Relaxed structures from a DFT study of an adlayer of acac on Al/Cu-terminated θ-CuAl2(101)

They can include metastable forms and reference structures, such as a clean host or a free molecule. Learned potentials proposed many of the starting structures, and made any amorphous part.

A slab (Al64C35Cu32H49O14), relaxed in rev-vdW-DF2 with the first 40 atoms held:
194
Lattice="14.366 0 0 -5.9777 13.0633 0 0 0 27.5" pbc="T T F"
Al 4.841 0.175 6
Al 9.481 1.808 6
Al -0.245 3.441 6
Al 4.395 5.074 6
Al 9.035 6.707 6
Al -0.691 8.339 6
Al 3.949 9.972 6
Al 8.589 11.605 6
Cu 0.677 1.055 6.348
Cu 5.317 2.688 6.348
Cu 9.958 4.321 6.348
Cu 0.232 5.954 6.348
Cu 4.872 7.587 6.348
Cu 9.512 9.22 6.348
Cu -0.214 10.852 6.348
Cu 4.426 12.485 6.348
Al 12.49 0.901 6.696
Al 2.764 2.534 6.696
Al 7.404 4.167 6.696
Al -2.322 5.8 6.696
Al 2.318 7.433 6.696
Al 6.958 9.066 6.696
Al -2.768 10.699 6.696
Al 1.872 12.332 6.696
Al 7.045 1.556 7.896
Al 11.685 3.189 7.896
Al 1.959 4.822 7.896
Al 6.599 6.455 7.896
Al -3.127 8.088 7.896
Al 1.513 9.721 7.896
Al 6.153 11.353 7.896
Al -3.573 12.986 7.896
Cu 4.492 1.402 8.244
Cu 9.132 3.035 8.244
Cu -0.594 4.668 8.244
Cu 4.046 6.301 8.244
Cu 8.686 7.934 8.244
Cu -1.04 9.567 8.244
Cu 3.6 11.2 8.244
Cu 8.24 12.833 8.244
Al 9.963 0.653 8.582
Al 0.258 2.298 8.572
Al 4.898 3.918 8.617
Al 9.572 5.543 8.583
Al -0.173 7.199 8.603
Al 4.504 8.835 8.57
Al 9.108 10.447 8.586
Al -0.566 12.083 8.605
Al -2.775 10.672 9.643
Al 12.453 0.822 9.663
Al 2.699 2.491 9.664
Al 7.368 4.118 9.658
Al -2.34 5.772 9.665
Al 2.308 7.453 9.717
Al 6.938 8.995 9.816
Al 1.909 12.273 9.764
Cu 7.777 6.603 10.139
Cu 3.629 0.139 10.181
Cu 8.248 1.789 10.224
Cu -1.462 3.377 10.209
Cu 3.203 5.156 10.212
Cu -1.986 8.33 10.237
Cu 2.775 9.929 10.229
Cu 7.388 11.526 10.214
Al 5.722 1.557 10.484
Al 10.395 3.119 10.493
Al 5.309 6.577 10.508
Al 9.781 8.005 10.479
Al 0.205 9.662 10.511
Al 4.838 11.379 10.47
Al -4.918 12.99 10.464
Al 0.59 4.853 10.563
Al -0.659 12.007 11.545
Al 10.006 0.585 11.566
Al 9.461 5.399 11.561
Al -0.237 7.139 11.621
Al 4.838 3.854 11.652
Al 0.296 2.148 11.767
Cu 2.345 3.647 11.798
Cu 7.413 0.27 11.941
Cu 12.182 1.796 11.925
Cu 6.935 5.156 11.899
Cu -2.811 6.777 11.909
Cu -3.201 11.715 11.851
Cu 1.935 8.471 11.963
Cu 6.372 10.209 11.965
Al 8.808 10.736 12.133
Al 3.141 1.35 12.339
Al 12.044 4.464 12.344
Al -3.274 9.357 12.279
Al 7.363 2.838 12.436
Al 2.457 6.18 12.608
Al 4.097 9.464 12.718
Al 1.593 10.941 12.657
Al 6.621 12.627 12.852
H -1.062 9.652 13.314
O 1.525 1.532 13.43
H 9.952 3.002 13.373
O 3.356 10.988 13.606
O 8.347 12.026 13.632
O 3.904 5.74 13.73
O 4.143 0.908 13.8
O 1.244 5.953 14.033
O -3.227 8.641 14.002
Al 6.611 9.156 14.026
O 12.061 4.04 14.141
O 7.679 2.57 14.254
O 7.531 7.621 14.254
H 9.827 6.179 14.424
O 4.781 8.806 14.45
C -1.115 9.512 14.402
O 0.907 10.627 14.36
C 9.947 3.094 14.467
H -3.51 11.859 14.481
H 0.298 3.573 14.582
O 5.927 12.755 14.566
C 1.539 1.876 14.714
H 8.356 5.251 14.695
H 1.939 12.904 14.65
H 9.574 0.393 14.902
H -0.581 2.093 14.945
H 5.542 3.999 14.945
C -2.261 8.866 14.855
C 3.371 11.336 14.908
C 8.769 12.206 14.884
C 8.701 2.797 15.041
C 11.127 3.637 14.974
C 3.899 5.353 14.963
C 3.888 1.163 15.06
C 8.999 6.022 15.147
C -0.03 10.092 15.061
C 0.352 2.635 15.166
H -4.379 10.511 15.22
C -4.282 11.613 15.234
C 2.866 12.69 15.218
C 1.488 5.723 15.28
H 5.978 5.671 15.299
C 8.242 7.281 15.296
C 2.679 1.694 15.509
C 5.219 4.9 15.499
H 5.947 1.204 15.594
H -0.598 5.571 15.714
C 4.318 9.18 15.694
O 7.028 9.877 15.665
C 6.568 12.981 15.682
C 2.748 5.351 15.763
C 7.936 12.766 15.846
C 3.729 10.413 15.89
C 5.001 0.803 15.99
H -0.865 12.768 16.009
H 9.413 5.672 16.101
H -2.939 7.336 16.148
H 0.399 2.871 16.239
C 0.323 5.924 16.2
C -2.519 8.349 16.237
H -3.951 11.935 16.231
H 2.678 12.807 16.297
C 11.469 3.878 16.415
H 0.207 7.008 16.37
C 8.378 2.771 16.51
C 8.306 8.042 16.469
H 11.023 1.141 16.558
H 2.595 1.957 16.564
H 5.179 4.674 16.574
H 11.667 4.953 16.566
C 7.695 9.29 16.619
C 0.163 10.179 16.552
H 7.396 2.307 16.654
H 12.402 3.349 16.663
H 3.99 7.308 16.686
H -3.283 8.966 16.739
C 11.701 0.327 16.849
H 2.844 5.074 16.813
H 5.642 7.929 16.846
C 4.58 8.231 16.806
H 0.804 11.041 16.775
H 8.37 12.963 16.827
H 8.328 3.794 16.92
H -1.62 8.311 16.859
H 0.691 9.28 16.919
H 3.527 10.7 16.926
H 4.827 1.161 17.014
H 9.121 2.209 17.094
H 10.69 3.562 17.112
H -0.784 10.274 17.098
H 0.463 5.431 17.172
H 5.087 12.539 17.151
H 8.877 7.643 17.307
H 12.312 0.639 17.707
H 4.312 8.688 17.77
H 8.5 10.885 17.802
C 7.793 10.046 17.91
H 6.815 10.487 18.157
H 8.131 9.402 18.732

A slab (Al64C35Cu32H49O14), relaxed in rev-vdW-DF2 with the first 40 atoms held:
194
Lattice="14.366 0 0 -5.9777 13.0633 0 0 0 27.5" pbc="T T F"
Al 4.841 0.175 6
Al 9.481 1.808 6
Al -0.245 3.441 6
Al 4.395 5.074 6
Al 9.035 6.707 6
Al -0.691 8.339 6
Al 3.949 9.972 6
Al 8.589 11.605 6
Cu 0.677 1.055 6.348
Cu 5.317 2.688 6.348
Cu 9.958 4.321 6.348
Cu 0.232 5.954 6.348
Cu 4.872 7.587 6.348
Cu 9.512 9.22 6.348
Cu -0.214 10.852 6.348
Cu 4.426 12.485 6.348
Al 12.49 0.901 6.696
Al 2.764 2.534 6.696
Al 7.404 4.167 6.696
Al -2.322 5.8 6.696
Al 2.318 7.433 6.696
Al 6.958 9.066 6.696
Al -2.768 10.699 6.696
Al 1.872 12.332 6.696
Al 7.045 1.556 7.896
Al 11.685 3.189 7.896
Al 1.959 4.822 7.896
Al 6.599 6.455 7.896
Al -3.127 8.088 7.896
Al 1.513 9.721 7.896
Al 6.153 11.353 7.896
Al -3.573 12.986 7.896
Cu 4.492 1.402 8.244
Cu 9.132 3.035 8.244
Cu -0.594 4.668 8.244
Cu 4.046 6.301 8.244
Cu 8.686 7.934 8.244
Cu -1.04 9.567 8.244
Cu 3.6 11.2 8.244
Cu 8.24 12.833 8.244
Al 9.956 0.658 8.584
Al 0.266 2.289 8.596
Al 4.913 3.922 8.608
Al 9.567 5.544 8.593
Al -0.165 7.194 8.592
Al 4.461 8.833 8.587
Al 9.124 10.459 8.591
Al -0.579 12.086 8.594
Al -2.338 5.767 9.644
Al -2.755 10.674 9.64
Al 12.448 0.815 9.658
Al 2.736 2.489 9.66
Al 7.372 4.152 9.7
Al 2.305 7.424 9.702
Al 6.934 9.028 9.652
Al 1.88 12.279 9.734
Cu 3.614 0.144 10.201
Cu 8.222 1.79 10.217
Cu -1.491 3.377 10.194
Cu 3.178 5.093 10.226
Cu 7.779 6.669 10.181
Cu -1.957 8.307 10.211
Cu 2.76 9.931 10.246
Cu 7.35 11.519 10.217
Al 5.697 1.55 10.52
Al 10.372 3.111 10.486
Al 0.619 4.822 10.533
Al 5.252 6.541 10.496
Al 9.824 8.019 10.456
Al 0.212 9.659 10.512
Al 4.792 11.412 10.477
Al -4.944 12.967 10.5
Al 9.953 0.59 11.585
Al 0.24 2.199 11.618
Al 9.463 5.398 11.556
Al -0.207 7.106 11.581
Al -0.664 11.987 11.558
Al 4.847 3.885 11.672
Cu 2.346 3.524 11.842
Cu 6.266 10.01 11.835
Cu -3.228 11.705 11.847
Cu 7.408 0.259 11.944
Cu 12.136 1.772 11.907
Cu -2.793 6.75 11.886
Cu 6.912 5.304 11.959
Cu 1.974 8.432 11.95
Al 8.818 10.552 11.966
Al -3.162 9.352 12.219
Al 12.063 4.449 12.342
Al 7.348 2.921 12.369
Al 2.89 1.203 12.493
Al 7.163 7.879 12.504
Al 2.449 6.122 12.57
Al 1.71 10.944 12.62
Al 6.587 12.512 12.678
Al 4.177 9.263 12.873
H 9.948 3.042 13.338
H -0.959 9.595 13.268
O 8.208 11.661 13.519
O 3.873 5.605 13.681
O 3.447 10.909 13.656
O 4.173 0.819 13.796
O 1.544 1.271 13.844
O -3.118 8.569 13.903
O 1.224 5.865 13.974
O 12.085 4.002 14.142
O 7.659 2.649 14.189
H 9.814 6.427 14.283
O 7.636 8.055 14.251
O 1.018 10.534 14.318
C 9.926 3.151 14.43
H 8.318 5.501 14.444
C -1.022 9.445 14.354
H -3.647 11.452 14.407
O 5.917 12.712 14.417
O 4.374 8.525 14.58
H 1.976 12.805 14.695
H 9.613 0.323 14.813
C -2.174 8.792 14.785
C 8.641 11.813 14.763
C 3.882 5.345 14.949
C 3.443 11.272 14.937
C 1.75 1.765 15.027
C 8.666 2.9 14.987
H 0.389 3.365 14.95
C 11.124 3.635 14.959
H 5.538 4.011 15.003
C 8.975 6.215 14.973
C 0.072 10.003 15.016
H -4.563 10.073 15.036
C 4.11 1.082 15.064
C -4.444 11.166 15.124
C 1.467 5.711 15.235
C 2.933 12.641 15.22
H 5.958 5.703 15.269
C 8.224 7.471 15.261
H 6.215 1.139 15.36
C 5.205 4.934 15.508
C 6.559 12.853 15.532
H -0.305 1.881 15.591
C 0.599 2.507 15.614
C 2.987 1.657 15.676
H -0.603 5.446 15.685
C 2.734 5.414 15.749
C 4.257 9.077 15.737
C 7.894 12.492 15.708
C 5.328 0.703 15.842
H -0.532 12.671 15.788
H 9.369 5.756 15.888
C 3.848 10.411 15.937
H -2.623 7.151 16.035
C 0.285 5.916 16.131
C -2.469 8.239 16.142
H -4.146 11.424 16.15
H 0.082 6.998 16.181
H 2.803 12.806 16.299
H 11.054 1.083 16.386
C 11.449 3.839 16.409
O 6.85 9.915 16.37
C 8.324 2.938 16.452
H -3.42 8.648 16.52
C 0.263 10.069 16.509
H 7.251 2.757 16.579
H 0.798 2.863 16.633
H 12.462 3.46 16.609
H 5.167 4.77 16.594
H 11.464 4.92 16.636
C 8.204 7.962 16.558
C 11.767 0.314 16.707
H 3.065 1.986 16.712
H 0.988 10.858 16.743
H 8.327 12.605 16.701
H 2.832 5.222 16.817
H 5.362 7.558 16.759
H 5.268 1.009 16.895
H 8.563 3.918 16.893
C 4.484 8.197 16.927
H -1.673 8.409 16.871
H 0.681 9.12 16.889
H 8.878 2.173 17.021
C 7.579 9.168 17.039
H -0.677 10.265 17.041
H 3.816 10.774 16.963
H 10.746 3.352 17.089
H 0.454 5.539 17.149
H 3.609 7.538 17.051
H 5.222 12.547 17.158
H 8.764 7.377 17.29
H 12.439 0.722 17.475
H 4.625 8.786 17.841
C 7.886 9.547 18.489
H 8.803 10.16 18.512
H 7.065 10.156 18.89
H 8.055 8.672 19.133

A slab (Al64C35Cu32H49O14), relaxed in rev-vdW-DF2 with the first 40 atoms held:
194
Lattice="14.366 0 0 -5.9777 13.0633 0 0 0 27.5" pbc="T T F"
Al 4.841 0.175 6
Al 9.481 1.808 6
Al -0.245 3.441 6
Al 4.395 5.074 6
Al 9.035 6.707 6
Al -0.691 8.339 6
Al 3.949 9.972 6
Al 8.589 11.605 6
Cu 0.677 1.055 6.348
Cu 5.317 2.688 6.348
Cu 9.958 4.321 6.348
Cu 0.232 5.954 6.348
Cu 4.872 7.587 6.348
Cu 9.512 9.22 6.348
Cu -0.214 10.852 6.348
Cu 4.426 12.485 6.348
Al 12.49 0.901 6.696
Al 2.764 2.534 6.696
Al 7.404 4.167 6.696
Al -2.322 5.8 6.696
Al 2.318 7.433 6.696
Al 6.958 9.066 6.696
Al -2.768 10.699 6.696
Al 1.872 12.332 6.696
Al 7.045 1.556 7.896
Al 11.685 3.189 7.896
Al 1.959 4.822 7.896
Al 6.599 6.455 7.896
Al -3.127 8.088 7.896
Al 1.513 9.721 7.896
Al 6.153 11.353 7.896
Al -3.573 12.986 7.896
Cu 4.492 1.402 8.244
Cu 9.132 3.035 8.244
Cu -0.594 4.668 8.244
Cu 4.046 6.301 8.244
Cu 8.686 7.934 8.244
Cu -1.04 9.567 8.244
Cu 3.6 11.2 8.244
Cu 8.24 12.833 8.244
Al 9.962 0.653 8.582
Al 0.256 2.297 8.572
Al 4.898 3.918 8.617
Al 9.571 5.543 8.582
Al -0.177 7.198 8.602
Al 4.503 8.835 8.569
Al 9.108 10.447 8.585
Al -0.568 12.083 8.604
Al -2.775 10.671 9.642
Al 12.452 0.821 9.663
Al 2.697 2.49 9.663
Al 7.368 4.116 9.658
Al -2.341 5.768 9.667
Al 2.307 7.45 9.711
Al 6.939 8.993 9.815
Al 1.909 12.27 9.761
Cu 7.773 6.601 10.139
Cu 3.627 0.138 10.182
Cu 8.246 1.785 10.225
Cu -1.463 3.375 10.212
Cu 3.2 5.153 10.21
Cu -1.991 8.326 10.238
Cu 2.773 9.926 10.231
Cu 7.388 11.524 10.213
Al 5.72 1.552 10.482
Al 10.395 3.112 10.492
Al 5.304 6.578 10.509
Al 9.781 7.992 10.475
Al 0.2 9.657 10.508
Al 4.838 11.377 10.469
Al -4.92 12.989 10.463
Al 0.589 4.849 10.562
Al -0.663 12.003 11.543
Al 10.004 0.581 11.567
Al 9.456 5.392 11.558
Al -0.243 7.134 11.619
Al 4.83 3.852 11.65
Al 0.296 2.143 11.771
Cu 2.34 3.643 11.799
Cu -3.205 11.712 11.849
Cu 7.411 0.261 11.939
Cu 12.183 1.789 11.928
Cu 6.928 5.154 11.898
Cu -2.812 6.765 11.913
Cu 1.926 8.461 11.957
Cu 6.371 10.205 11.963
Al 8.803 10.737 12.135
Al 3.145 1.352 12.34
Al -3.282 9.355 12.269
Al 7.344 2.833 12.427
Al 12.028 4.45 12.354
Al 2.432 6.171 12.614
Al 4.092 9.456 12.7
Al 1.585 10.93 12.652
Al 6.616 12.621 12.86
H -1.084 9.664 13.31
O 1.527 1.511 13.427
H 9.922 2.989 13.367
O 3.349 10.973 13.597
O 8.344 12.016 13.639
O 3.876 5.727 13.738
O 4.147 0.892 13.796
O 1.216 5.944 14.037
O -3.234 8.622 13.984
Al 6.601 9.135 14.017
O 12.036 4.01 14.149
O 7.649 2.552 14.244
O 7.523 7.601 14.243
H 9.815 6.163 14.408
O 4.768 8.783 14.425
C -1.126 9.496 14.395
O 0.901 10.601 14.353
C 9.917 3.07 14.462
H -3.516 11.822 14.502
H 0.293 3.526 14.608
O 5.921 12.738 14.573
C 1.534 1.828 14.717
H 8.349 5.229 14.687
H 1.931 12.879 14.65
C -2.266 8.836 14.839
H 9.565 0.369 14.911
H -0.589 2.041 14.939
H 5.485 3.931 14.937
C 3.363 11.311 14.902
C 8.761 12.177 14.895
C 8.669 2.778 15.033
C 11.101 3.597 14.976
C 3.865 5.31 14.962
C 3.883 1.114 15.061
C 8.991 6.003 15.136
C -0.031 10.056 15.053
C 0.343 2.579 15.176
H -4.4 10.468 15.213
C -4.296 11.569 15.245
C 2.857 12.663 15.22
H 5.953 5.596 15.285
C 1.454 5.681 15.279
C 8.228 7.257 15.287
C 2.67 1.632 15.514
C 5.181 4.838 15.491
H 5.942 1.115 15.603
H -0.63 5.503 15.71
C 4.297 9.144 15.67
O 7.002 9.845 15.665
C 6.557 12.943 15.697
C 2.711 5.292 15.758
C 3.713 10.378 15.877
C 7.924 12.722 15.863
C 4.988 0.726 15.99
H -0.898 12.689 15.999
H 9.411 5.655 16.088
H -2.856 7.238 16.091
C 0.286 5.863 16.2
C -2.521 8.281 16.206
H -3.97 11.872 16.249
H 0.383 2.796 16.252
H 2.664 12.771 16.299
C 11.447 3.805 16.421
H 0.158 6.944 16.377
C 8.343 2.757 16.502
C 8.277 8.008 16.468
C 0.181 10.11 16.543
H 11.005 1.083 16.589
H 2.579 1.869 16.576
H 7.319 2.392 16.638
H 12.398 3.298 16.645
H 5.144 4.612 16.566
H 11.612 4.88 16.607
H 3.943 7.266 16.643
C 7.657 9.251 16.623
H -3.348 8.826 16.689
H 2.803 4.991 16.801
H 5.603 7.861 16.806
C 4.546 8.18 16.772
H 0.833 10.962 16.776
H 8.355 12.902 16.848
C 11.687 0.267 16.867
H 8.401 3.77 16.935
H -1.642 8.302 16.856
H 0.706 9.2 16.885
H 3.508 10.655 16.915
H 4.815 1.076 17.018
H 9.027 2.111 17.072
H 10.683 3.441 17.113
H -0.758 10.203 17.103
H 0.43 5.364 17.168
H 5.076 12.471 17.154
H 8.84 7.603 17.308
H 12.294 0.568 17.732
H 4.286 8.629 17.741
H 8.424 10.842 17.836
C 7.728 9.991 17.924
H 6.741 10.414 18.164
H 8.065 9.342 18.742

A slab (Al64C35Cu32H49O14), relaxed in rev-vdW-DF2 with the first 40 atoms held:
194
Lattice="14.366 0 0 -5.9777 13.0633 0 0 0 27.5" pbc="T T F"
Al 4.841 0.175 6
Al 9.481 1.808 6
Al -0.245 3.441 6
Al 4.395 5.074 6
Al 9.035 6.707 6
Al -0.691 8.339 6
Al 3.949 9.972 6
Al 8.589 11.605 6
Cu 0.677 1.055 6.348
Cu 5.317 2.688 6.348
Cu 9.958 4.321 6.348
Cu 0.232 5.954 6.348
Cu 4.872 7.587 6.348
Cu 9.512 9.22 6.348
Cu -0.214 10.852 6.348
Cu 4.426 12.485 6.348
Al 12.49 0.901 6.696
Al 2.764 2.534 6.696
Al 7.404 4.167 6.696
Al -2.322 5.8 6.696
Al 2.318 7.433 6.696
Al 6.958 9.066 6.696
Al -2.768 10.699 6.696
Al 1.872 12.332 6.696
Al 7.045 1.556 7.896
Al 11.685 3.189 7.896
Al 1.959 4.822 7.896
Al 6.599 6.455 7.896
Al -3.127 8.088 7.896
Al 1.513 9.721 7.896
Al 6.153 11.353 7.896
Al -3.573 12.986 7.896
Cu 4.492 1.402 8.244
Cu 9.132 3.035 8.244
Cu -0.594 4.668 8.244
Cu 4.046 6.301 8.244
Cu 8.686 7.934 8.244
Cu -1.04 9.567 8.244
Cu 3.6 11.2 8.244
Cu 8.24 12.833 8.244
Al 9.956 0.657 8.585
Al 0.265 2.289 8.596
Al 4.913 3.922 8.608
Al 9.566 5.544 8.593
Al -0.167 7.194 8.591
Al 4.461 8.832 8.586
Al 9.123 10.458 8.591
Al -0.58 12.086 8.594
Al -2.338 5.764 9.644
Al -2.756 10.672 9.64
Al 12.448 0.813 9.658
Al 2.736 2.486 9.659
Al 7.372 4.149 9.7
Al 2.304 7.422 9.699
Al 6.934 9.026 9.651
Al 1.879 12.277 9.733
Cu 3.614 0.142 10.202
Cu 8.222 1.786 10.219
Cu -1.491 3.375 10.195
Cu 3.178 5.09 10.225
Cu 7.778 6.667 10.181
Cu -1.957 8.304 10.211
Cu 2.76 9.929 10.246
Cu 7.351 11.517 10.218
Al 5.699 1.545 10.521
Al 10.372 3.107 10.486
Al 0.619 4.818 10.532
Al 5.251 6.539 10.498
Al 9.826 8.013 10.455
Al 0.212 9.655 10.512
Al 4.793 11.407 10.479
Al -4.943 12.964 10.501
Al 9.954 0.585 11.586
Al 0.24 2.196 11.619
Al 9.462 5.394 11.557
Al -0.207 7.102 11.579
Al -0.662 11.982 11.559
Al 4.846 3.882 11.672
Cu 2.345 3.52 11.842
Cu 6.269 10.004 11.834
Cu -3.227 11.7 11.847
Cu 7.412 0.251 11.946
Cu 12.137 1.768 11.908
Cu -2.792 6.745 11.887
Cu 1.975 8.425 11.947
Cu 6.912 5.3 11.959
Al 8.819 10.547 11.965
Al -3.162 9.348 12.219
Al 12.06 4.443 12.345
Al 7.346 2.917 12.369
Al 2.895 1.2 12.494
Al 7.168 7.875 12.505
Al 2.446 6.116 12.569
Al 1.715 10.936 12.623
Al 6.588 12.507 12.678
Al 4.181 9.247 12.868
H 9.942 3.029 13.337
H -0.961 9.589 13.268
O 8.209 11.654 13.518
O 3.865 5.587 13.682
O 3.452 10.889 13.659
O 4.181 0.809 13.791
O 1.553 1.263 13.847
O -3.119 8.56 13.901
O 1.216 5.86 13.969
O 12.079 3.987 14.144
O 7.653 2.632 14.187
H 9.815 6.407 14.286
O 7.642 8.044 14.253
O 1.023 10.514 14.318
C 9.92 3.134 14.429
H 8.314 5.487 14.445
C -1.021 9.432 14.354
H -3.649 11.432 14.411
O 5.917 12.703 14.417
O 4.383 8.501 14.572
H 1.98 12.777 14.709
H 9.616 0.297 14.826
C -2.174 8.78 14.783
C 8.639 11.799 14.765
C 3.869 5.32 14.948
C 3.449 11.246 14.942
C 1.762 1.745 15.036
C 8.661 2.879 14.986
H 0.397 3.341 14.972
C 11.117 3.617 14.959
H 5.508 3.965 15.01
C 8.974 6.198 14.975
C 0.077 9.982 15.016
H -4.571 10.055 15.036
C 4.12 1.055 15.063
C -4.448 11.148 15.126
C 1.454 5.696 15.229
C 2.938 12.613 15.231
H 5.95 5.654 15.264
C 8.228 7.457 15.262
H 6.226 1.087 15.352
C 5.187 4.897 15.509
C 6.557 12.838 15.535
H -0.289 1.854 15.61
C 0.612 2.482 15.631
C 2.999 1.626 15.682
H -0.614 5.418 15.674
C 2.719 5.392 15.745
C 4.267 9.048 15.731
C 7.892 12.475 15.71
C 5.336 0.659 15.836
H -0.537 12.626 15.778
H 9.364 5.737 15.89
C 3.856 10.38 15.938
H -2.634 7.139 16.03
C 0.269 5.896 16.122
C -2.471 8.225 16.139
H 0.058 6.976 16.165
H -4.151 11.401 16.152
H 2.809 12.774 16.311
H 11.052 1.066 16.391
C 11.443 3.819 16.41
O 6.852 9.899 16.375
C 8.318 2.91 16.451
H -3.418 8.64 16.52
C 0.276 10.034 16.509
H 7.248 2.709 16.577
H 12.451 3.428 16.612
H 5.148 4.74 16.596
H 11.471 4.9 16.636
C 8.208 7.947 16.559
C 11.764 0.295 16.711
H 3.078 1.942 16.723
H 0.816 2.834 16.651
H 5.38 7.529 16.744
H 1 10.823 16.746
H 8.323 12.582 16.706
H 2.812 5.193 16.813
H 5.282 0.962 16.89
H 8.536 3.896 16.891
C 4.499 8.163 16.916
H -1.674 8.388 16.869
H 0.699 9.082 16.876
H 8.886 2.158 17.021
H 3.627 7.499 17.038
C 7.586 9.154 17.042
H -0.662 10.223 17.048
H 3.825 10.739 16.966
H 10.733 3.342 17.09
H 0.437 5.524 17.142
H 5.218 12.526 17.157
H 8.768 7.362 17.292
H 12.436 0.699 17.481
H 4.639 8.747 17.834
C 7.9 9.535 18.489
H 8.833 10.126 18.511
H 7.094 10.166 18.886
H 8.049 8.66 19.139

A slab (Al64C40Cu32H56O16), relaxed in rev-vdW-DF2 with the first 40 atoms held:
208
Lattice="14.366 0 0 -5.9777 13.0633 0 0 0 27.5" pbc="T T F"
Al 4.841 0.175 6
Al 9.481 1.808 6
Al -0.245 3.441 6
Al 4.395 5.074 6
Al 9.035 6.707 6
Al -0.691 8.339 6
Al 3.949 9.972 6
Al 8.589 11.605 6
Cu 0.677 1.055 6.348
Cu 5.317 2.688 6.348
Cu 9.958 4.321 6.348
Cu 0.232 5.954 6.348
Cu 4.872 7.587 6.348
Cu 9.512 9.22 6.348
Cu -0.214 10.852 6.348
Cu 4.426 12.485 6.348
Al 12.49 0.901 6.696
Al 2.764 2.534 6.696
Al 7.404 4.167 6.696
Al -2.322 5.8 6.696
Al 2.318 7.433 6.696
Al 6.958 9.066 6.696
Al -2.768 10.699 6.696
Al 1.872 12.332 6.696
Al 7.045 1.556 7.896
Al 11.685 3.189 7.896
Al 1.959 4.822 7.896
Al 6.599 6.455 7.896
Al -3.127 8.088 7.896
Al 1.513 9.721 7.896
Al 6.153 11.353 7.896
Al -3.573 12.986 7.896
Cu 4.492 1.402 8.244
Cu 9.132 3.035 8.244
Cu -0.594 4.668 8.244
Cu 4.046 6.301 8.244
Cu 8.686 7.934 8.244
Cu -1.04 9.567 8.244
Cu 3.6 11.2 8.244
Cu 8.24 12.833 8.244
Al 9.99 0.667 8.595
Al 0.264 2.299 8.595
Al 4.904 3.932 8.595
Al 9.544 5.565 8.594
Al -0.182 7.198 8.595
Al 4.458 8.831 8.595
Al 9.098 10.464 8.594
Al -0.628 12.097 8.595
Al 12.453 0.898 9.58
Al 2.726 2.531 9.58
Al 7.366 4.164 9.58
Al -2.36 5.797 9.58
Al 2.28 7.43 9.58
Al 6.921 9.062 9.58
Al -2.806 10.695 9.58
Al 1.835 12.329 9.579
Cu 3.578 0.144 10.211
Cu 8.218 1.777 10.21
Cu -1.509 3.409 10.21
Cu 3.132 5.043 10.21
Cu 7.772 6.676 10.21
Cu -1.954 8.308 10.211
Cu 2.686 9.942 10.21
Cu 7.326 11.574 10.21
Al 0.887 0.068 10.543
Al 5.526 1.702 10.543
Al 10.168 3.335 10.542
Al 0.441 4.966 10.543
Al 5.081 6.6 10.543
Al 9.722 8.233 10.543
Al -0.005 9.866 10.543
Al 4.635 11.499 10.543
Cu 7.162 0.317 11.745
Cu 11.803 1.948 11.746
Cu 2.078 3.582 11.746
Cu 6.717 5.215 11.745
Cu -3.009 6.847 11.746
Cu 1.631 8.481 11.746
Cu 6.271 10.114 11.745
Cu -3.454 11.746 11.746
Al 9.686 0.577 12.05
Al -0.04 2.211 12.052
Al 4.6 3.844 12.052
Al 9.241 5.475 12.05
Al -0.486 7.109 12.052
Al 4.154 8.742 12.051
Al 8.795 10.374 12.051
Al -0.932 12.008 12.052
Al 2.788 1.374 12.256
Al 7.427 3.007 12.255
Al 12.07 4.64 12.256
Al 2.341 6.273 12.255
Al 6.982 7.905 12.255
Al -2.742 9.539 12.256
Al 1.895 11.172 12.255
Al 6.537 12.804 12.255
H 5.663 1.271 13.359
H 10.303 2.903 13.359
H 0.577 4.537 13.359
H 5.216 6.17 13.359
H 9.856 7.8 13.359
H 0.132 9.436 13.359
H 4.771 11.068 13.359
H -4.956 12.699 13.359
O 9.64 0.57 13.968
O -0.084 2.204 13.97
O 4.555 3.838 13.97
O 9.194 5.467 13.968
O -0.53 7.104 13.97
O 4.109 8.736 13.969
O 8.75 10.367 13.969
O -0.977 12.002 13.97
O 2.876 1.142 14.104
O 7.517 2.776 14.103
O 12.158 4.407 14.104
O 2.431 6.043 14.103
O 7.071 7.675 14.103
O -2.655 9.305 14.104
O 1.986 10.942 14.103
O 6.626 12.573 14.103
C 6.077 0.965 14.327
C 10.717 2.595 14.325
C 0.991 4.23 14.327
C 5.631 5.863 14.326
C 10.271 7.492 14.326
C 0.546 9.13 14.327
C 5.185 10.761 14.326
C -4.541 12.393 14.326
C 2.4 0.184 14.846
C 10.287 1.345 14.778
C 7.04 1.819 14.846
C 0.563 2.98 14.779
C 11.681 3.449 14.845
C 5.202 4.613 14.779
C 1.955 5.085 14.846
C 9.841 6.242 14.778
C 6.595 6.717 14.846
C 0.117 7.88 14.779
C -3.131 8.346 14.846
C 4.756 9.511 14.778
C 1.509 9.984 14.846
C -4.97 11.142 14.778
C 6.15 11.615 14.845
C -0.33 12.778 14.779
C 10.581 0.803 16.147
C 0.858 2.438 16.148
C 5.496 4.072 16.148
C 10.136 5.7 16.146
C 0.411 7.339 16.148
C 5.05 8.97 16.148
C -4.675 10.6 16.147
C -0.035 12.237 16.149
C 2.954 0.085 16.238
C 7.595 1.721 16.238
C 12.236 3.348 16.237
C 2.509 4.987 16.238
C 7.15 6.619 16.237
C -2.577 8.247 16.238
C 2.063 9.887 16.238
C 6.705 11.515 16.236
H 11.663 0.692 16.277
H 0.385 1.454 16.253
H 1.94 2.328 16.278
H 5.023 3.088 16.254
H 6.578 3.961 16.279
H 9.664 4.715 16.25
H 11.218 5.589 16.276
H -0.061 6.354 16.254
H 1.494 7.229 16.278
H 4.576 7.985 16.252
H 6.132 8.859 16.278
H 9.219 9.615 16.251
H -3.592 10.489 16.277
H -0.507 11.252 16.254
H 1.047 12.127 16.278
H 4.131 12.881 16.251
H 8.123 0.771 16.375
H 3.658 0.909 16.405
H 12.764 2.398 16.372
H 8.299 2.546 16.404
H 3.038 4.037 16.374
H -1.426 4.172 16.404
H 7.677 5.668 16.373
H 3.214 5.811 16.404
H -2.049 7.296 16.373
H 7.855 7.442 16.403
H 2.592 8.937 16.375
H -1.873 9.071 16.405
H 7.232 10.564 16.371
H 2.768 10.711 16.404
H -2.495 12.198 16.373
H 7.41 12.339 16.403
H 10.229 1.47 16.945
H 0.505 3.106 16.946
H 5.144 4.74 16.947
H 9.784 6.366 16.946
H 0.059 8.007 16.946
H 4.697 9.637 16.946
H -5.027 11.266 16.946
H -0.388 12.905 16.947
H 2.16 0.123 16.997
H 6.8 1.76 16.997
H 11.442 3.386 16.996
H 1.715 5.026 16.997
H 6.356 6.658 16.997
H -3.372 8.284 16.996
H 1.269 9.926 16.997
H 5.911 11.554 16.996
